Computed values

r2SCAN predicts that BGaAl3As5 (No. 44) (remark: doubtful) has a mean clamped-ion dielectric constant of 9.649 and a static refractive index n(0) averaged over directions of 3.106.

r2SCAN predicts that Al3PAs2 (No. 44) ((001) plane strained biaxially by -3%) has an E(ε) − E(0) of 16.74 meV atom⁻¹ and a mean in-plane stress (negative in compression) of -4.189 GPa.

PBEsol predicts that Ti3Mo2Rh (No. 123) has a wavenumber of the lowest-lying optical phonon at the Brillouin zone centre (negative if imaginary) of 82.02 cm⁻¹, a phonon-limited in-plane resistivity ρab at 300 K of 17.06 μΩ-cm, a ρc (phonon-limited, 300 K) of 35.95 μΩ-cm, an EPC constant λ of 0.601 and a mean free path of electrons at 300 K of 3.978 nm.

PBEsol predicts that HfNi2Cu (No. 139) has an orientationally averaged ρλ figure of merit of 12.83 10⁻¹⁶ Ω m², a (ρλ)_ab of 13.25 10⁻¹⁶ Ω m², a ρλ along the c-axis of 12.08 10⁻¹⁶ Ω m², a Poisson's ratio (Hill) of 0.319, a vL (polycrystal) of 4.973 km/s and a vt (polycrystal) of 2.566 km/s.